Formula & System & Theory & Result \\
\hline
Cu(100) with 0.5 ML Cl in fourfold hollows, c(2×2) & tricarbonyl(trimethylenemethane)ruthenium adsorbed, 1.01 nm² cell & r²SCAN+rVV10 & shortest distance from the molecule's C to the surface's Cl 3.37 Å; net Bader charge of the adsorbed molecule -0.01 e \\
Cl/Si(100)-(2×1) at one Cl per dimer atom & tricarbonyl(trimethylenemethane)ruthenium adsorbed, 1.18 nm² cell & r²SCAN+rVV10 & shortest distance from the molecule's C to the surface's Cl 3.37 Å \\